When orthorhombic Ir3Y2LaMg3 (space group Amm2, no. 38) is calculated with DFT (LDA), the density of states within about 0.2 eV of the Fermi level is 0.512 states/eV per atom.
When the (100) tetragonal Ni2RhRu surface (space group I-4m2, no. 119) (5.4 Å slab) is calculated with DFT-r2SCAN, the density of states within about 0.2 eV of the Fermi level is 1.585 states/eV per atom.
We ran DFT-HSE06 on the (111) cubic Pt3Co surface (space group Pm-3m, no. 221) (6.6 Å slab) and found that its density of states within about 0.2 eV of the Fermi level is 0.565 states/eV per atom, its spin polarisation near the Fermi level is -24.12 % and its largest spin moment on one atom is 2.599 μB.
When the (11-20) rhombohedral Y5N surface (space group R-3m, no. 166) (3.5 Å slab) is calculated with DFT-HSE06, the density of states within about 0.2 eV of the Fermi level is 1.048 states/eV per atom.
When the (10-10) rhombohedral InAu3Mg4 surface (space group R-3m, no. 166) (6.8 Å slab) is calculated with DFT-r2SCAN (remark: doubtful: the cells may differ in a second way, such as a distortion that only some of them made, so their differences needn't come from the stated change), the density of states within about 0.2 eV of the Fermi level is 0.344 states/eV per atom.
We ran OFR2 on rhombohedral Hf2CSb (space group R-3m, no. 166) and found that its density of states within about 0.2 eV of the Fermi level is 0.500 states/eV per atom and its mean Fermi velocity is 5.184 10⁵ m/s.
We ran DFT-r2SCAN on the (001) orthorhombic Au3Sc surface (space group Pmmn, no. 59) (10.0 Å slab) and found that its density of states within about 0.2 eV of the Fermi level is 0.430 states/eV per atom.
When the (010) orthorhombic Al3CuRu2 surface (space group Cmmm, no. 65) (12.5 Å slab) is calculated with DFT-HSE06, the density of states within about 0.2 eV of the Fermi level is 0.272 states/eV per atom.
When the (100) surface of ZrRhAg2 (space group I4/mmm) (7.6 Å film) is calculated with DFT-r2SCAN, the density of states within about 0.2 eV of the Fermi level is 0.508 states/eV per atom.
When the (001) orthorhombic NbTa2C3 surface (space group Cmcm, no. 63) (4.4 Å slab) is calculated with DFT (LDA), the density of states within about 0.2 eV of the Fermi level is 0.350 states/eV per atom.
We ran DFT-PBEsol on the (110) cubic ZnRhRuV surface (space group F-43m, no. 216) (6.3 Å slab) and found that its density of states within about 0.2 eV of the Fermi level is 0.884 states/eV per atom.
We ran vdW-DF3-opt2 on the (001) monoclinic Sn2Au3Ge2 surface (space group C2/m, no. 12) (18.7 Å slab) and found that its density of states within about 0.2 eV of the Fermi level is 0.388 states/eV per atom.
We ran DFT-PBEsol on tetragonal PdBaSiGe2 (space group I4mm, no. 107) and found that its density of states within about 0.2 eV of the Fermi level is 0.379 states/eV per atom, its shear modulus (Hill average) is 44.59 GPa, its Young's modulus (Hill average) is 113.7 GPa, its elastic constant C11 is 135.8 GPa, its elastic constant C12 is 55.09 GPa and its elastic constant C13 is 60.72 GPa.
When tetragonal ScGeSe (space group P4/nmm, no. 129) is calculated with rev-vdW-DF2, the density of states within about 0.2 eV of the Fermi level is 0.393 states/eV per atom.
When the (110) tetragonal CuAg surface (space group P4/mmm, no. 123) (8.2 Å slab) is calculated with mBEEF (remark: doubtful), the density of states within about 0.2 eV of the Fermi level is 0.321 states/eV per atom.
When the (110) face of tetragonal MoP (molybdenum monophosphide) (space group I4_1md, no. 109) (6.8 Å slab) is calculated with DFT-r2SCAN, the density of states within about 0.2 eV of the Fermi level is 0.763 states/eV per atom.
When the (110) tetragonal ZnZrHfMg surface (space group P4mm, no. 99) (4.4 Å slab) is calculated with DFT-HSE06, the density of states within about 0.2 eV of the Fermi level is 0.950 states/eV per atom.
When MgNi3 (space group P63/mmc) is calculated with DFT (LDA), the density of states within about 0.2 eV of the Fermi level is 1.062 states/eV per atom, the spin polarisation near the Fermi level is -42.88 %, the largest spin moment on one atom is 0.368 μB, the magnetocrystalline anisotropy (positive for an easy axis) is -0.033 meV/atom, the magnetocrystalline anisotropy per volume (positive for an easy axis) is -0.465 MJ/m³ and the orbital moment of the most magnetic element is 0.029 μB.
When a (001) slab of Cu2NiTi (~10 Å thick ({001} of the parent tetragonal lattice)) is calculated with vdW-DF-cx, the density of states within about 0.2 eV of the Fermi level is 0.692 states/eV per atom.
We ran optB88-vdW on the (100) tetragonal NiPdLaGe2 surface (space group P4/nmm, no. 129) (6.3 Å slab) and found that its density of states within about 0.2 eV of the Fermi level is 0.761 states/eV per atom.
We ran DFT-HSE06 on A15 elemental iron and found that its density of states within about 0.2 eV of the Fermi level is 0.461 states/eV per atom, its spin polarisation near the Fermi level is -52.95 % and its largest spin moment on one atom is 3.081 μB. In experiments on Fe (fcc, Fm-3m), the ordered moment is 0.7 μB (for Fe, metastable fcc phase).
When the (100) surface of Ti3CoSi2 (space group Pnnm) (12.6 Å film) is calculated with AM05, the density of states within about 0.2 eV of the Fermi level is 0.785 states/eV per atom, the spin polarisation near the Fermi level is -0.68 % and the largest spin moment on one atom is 0.912 μB.
When the (100) tetragonal VNb2HfC4 surface (space group I4/mmm, no. 139) (8.9 Å slab) is calculated with DFT-PBEsol, the density of states within about 0.2 eV of the Fermi level is 0.315 states/eV per atom.
When the (001) orthorhombic InAuHf surface (space group Cmcm, no. 63) (8.4 Å slab) is calculated with r2SCAN+SOC, the density of states within about 0.2 eV of the Fermi level is 0.453 states/eV per atom.
We ran DFT-r2SCAN on the (311) L12 Cu3Pd surface (5.5 Å slab) (remark: doubtful) and found that its density of states within about 0.2 eV of the Fermi level is 0.303 states/eV per atom.
We ran vdW-DF-cx on the (001) epsilon-InAu3 surface (20.5 Å slab) and found that its density of states within about 0.2 eV of the Fermi level is 0.304 states/eV per atom.
We ran DFT (LDA) on the (111) cubic titanium trialuminide surface (4.6 Å slab) (remark: doubtful: the average over energy may be far from the value at the Fermi level itself, and can even change the other way) and found that its density of states within about 0.2 eV of the Fermi level is 0.955 states/eV per atom.
We ran MVS on the (100) surface of La2Ru2Al (space group Immm) (8.0 Å film) and found that its density of states within about 0.2 eV of the Fermi level is 0.555 states/eV per atom.
When a (11-20) slab of GaAuZr (slab thickness of about 9 Å) is calculated with DFT-PBEsol, the density of states within about 0.2 eV of the Fermi level is 0.924 states/eV per atom.
We ran DFT-PBEsol on the (100) tetragonal InNb8 surface (space group I4/mmm, no. 139) (4.9 Å slab) (remark: doubtful) and found that its density of states within about 0.2 eV of the Fermi level is 1.075 states/eV per atom.
When the (010) monoclinic W3Nb4 surface (space group Cm, no. 8) (8.0 Å slab) is calculated with DFT-PBEsol, the density of states within about 0.2 eV of the Fermi level is 1.030 states/eV per atom.
When the (10-11) hexagonal Fe6ScGe6 surface (space group P6/mmm, no. 191) (7.5 Å slab) is calculated with DFT-PBEsol (remark: not the ground state), the density of states within about 0.2 eV of the Fermi level is 0.873 states/eV per atom, the spin polarisation near the Fermi level is -23.58 % and the largest spin moment on one atom is 1.895 μB.